{"compound": "BiTeF", "space_group": "P63mc, No. 186", "system": "biaxially strained by -2% in the (0001) plane", "method": "HSE", "remark": "without LO-TO splitting", "top optical phonon [cm-1]": 230}
{"compound": "V3WTi4C4", "space_group": "R3m, No. 160", "method": "GGA-PBEsol", "density of states within about 0.4 eV of the Fermi level [states/eV per atom]": 0.846}
{"compound": "ZnCa3O", "space_group": "Pm-3m, No. 221", "method": "AM05", "volume [Å³/atom]": 22.0}
{"compound": "GaYN2", "space_group": "R3m, No. 160", "method": "r²SCAN", "calculated smallest direct gap [eV]": 1.713}
{"compound": "magnesium germanium nitride (MgGeN2)", "space_group": "I-42d, No. 122", "method": "v2-sregTM", "mean electron mass [m_e]": 0.24}
{"compound": "Ca4NPTe", "space_group": "Cmcm, No. 63", "method": "r²SCAN+rVV10", "energy of formation [eV/atom]": -1.45}
{"compound": "iodyl fluoride (IO2F)", "space_group": "Cc, No. 9", "method": "HSE06+D3(BJ)", "remark": "doubtful: it relaxed to a cell whose proportions differ from the given one's by over 8%", "calculated band gap [eV]": 4.48}
{"compound": "Ir3Ga2Al", "space_group": "P4/mmm", "method": "GGA-PBEsol", "density [g/cm³]": 15.08, "mean distance to the nearest neighbour [Å]": 2.603, "lattice constant a [Å]": 3.009, "lattice constant c [Å]": 9.035, "mean distance from the Ir site to its 8 nearest neighbours [Å]": 2.607}
{"compound": "mercury(II) cyanamide (HgCN2)", "space_group": "P21/c, No. 14", "system": "biaxially strained by -1.5% in the (010) plane", "method": "rVV10", "remark": "without LO-TO splitting", "top optical phonon [cm-1]": 2021}
{"compound": "In3Na2Br5", "space_group": "C2/m, No. 12", "method": "GW (G₀W₀@r²SCAN)", "calculated smallest direct gap [eV]": 3.271}
{"compound": "AuGeTe4", "space_group": "C2/m, No. 12", "system": "+2.4% biaxial strain parallel to (010), zero out-of-plane strain", "method": "HSE", "density of states within about 0.2 eV of the Fermi level [states/eV per atom]": 0.376, "energy relative to the unstrained cell [meV/atom]": 7.056, "mean in-plane stress, positive in tension [GPa]": 1.481}
{"compound": "Hg5S4Se", "space_group": "I4/mmm", "method": "GGA-PBEsol", "energy of formation [eV/atom]": -0.08}
{"compound": "Sn4S6TeSe", "space_group": "Cm", "method": "rVV10", "volume [Å³/atom]": 25.8}
{"compound": "Cu8Ge", "space_group": "I4/mmm, No. 139", "method": "vdW-DF-cx", "calculated band gap [eV]": 0.00}
{"compound": "HfNb2Mo", "space_group": "Cmmm", "method": "GGA-PBEsol", "lattice constant c [Å]": 6.856, "density [g/cm³]": 10.74, "mean distance to the nearest neighbour [Å]": 2.800, "mean distance from Hf to its 14 nearest neighbours [Å]": 3.100}
{"compound": "PtHfS4", "space_group": "P-3m1, No. 164", "method": "r²SCAN+D3(BJ)", "energy of formation [eV/atom]": -1.20}
{"compound": "BiSCl", "space_group": "P3m1", "system": "on the lattice of BiSBr", "method": "vdW-DF3-opt1", "remark": "without LO-TO splitting", "top optical phonon [cm-1]": 255}
{"compound": "Nb2CN", "space_group": "Pmmn", "method": "r²SCAN+SOC", "density of states within about 0.2 eV of the Fermi level [states/eV per atom]": 0.388}
{"compound": "TaPd2Ni", "space_group": "P4/mmm", "system": "-1.2% biaxial strain in the (001) plane", "method": "vdW-DF2", "remark": "without LO-TO splitting", "top optical phonon [cm-1]": 202}
{"compound": "LuBi2O4F", "space_group": "C2/m, No. 12", "method": "SevenNet-l3i5 (machine-learned potential)", "remark": "without LO-TO splitting", "top optical phonon [cm-1]": 517}
{"compound": "Pb3La6O2", "space_group": "I4/mmm, No. 139", "method": "MACE-MPA-0 (machine-learned potential)", "energy of formation [eV/atom]": -1.49}
{"compound": "ordered In0.75Ga0.25Sb", "space_group": "P-4m2, No. 115", "method": "GGA-PBEsol", "bulk modulus [GPa]": 45}
{"compound": "SnGe2N4", "space_group": "Imma, No. 74", "system": "biaxially strained by +1.5% in the (010) plane", "method": "r²SCAN", "calculated band gap [eV]": 1.09}
{"compound": "NiSe", "space_group": "Fm-3m", "method": "SCAN+rVV10", "energy of formation [eV/atom]": -0.17, "measured": "NiSe (phase not stated): formation enthalpy = -14.1 kcal/mol (298 K)"}
{"compound": "Ga3B4P7", "space_group": "I-4m2, No. 119", "system": "biaxially strained by -1% in the (100) plane", "method": "HISS", "calculated band gap [eV]": 1.27}
{"compound": "Zn2Au3", "space_group": "Immm, No. 71", "system": "with the lattice vectors of Au3Cu2", "method": "GGA-PBEsol", "remark": "without LO-TO splitting", "top optical phonon [cm-1]": 191}
{"compound": "ordered BBr0.5I2.5", "space_group": "Pm, No. 6", "system": "8 GPa", "method": "rVV10", "calculated band gap [eV]": 1.55}
{"compound": "ordered Sr0.5Ca0.5Co2Ge2", "space_group": "Cmmm, No. 65", "method": "PET-OMat-S (machine-learned potential)", "lowest optical phonon at the zone centre (negative if imaginary) [cm⁻¹]": 91.76}
{"compound": "Pb2ZnZr", "space_group": "P4/mmm, No. 123", "system": "1.5 GPa", "method": "HSE", "remark": "doubtful", "mean Fermi velocity [10⁵ m/s]": 7.000}
{"compound": "orthorhombic ruthenium diboride", "system": "+1% biaxial strain parallel to (010), zero out-of-plane strain", "method": "LDA", "density of states within about 0.2 eV of the Fermi level [states/eV per atom]": 0.224}
{"compound": "Sn5SSeTe3", "space_group": "Cm", "method": "r²SCAN", "calculated band gap [eV]": 0.25}
{"compound": "La2Br4ICl", "space_group": "Amm2", "system": "+2.4% shear strain between [010] and [100]", "method": "rVV10", "calculated smallest direct gap [eV]": 2.411}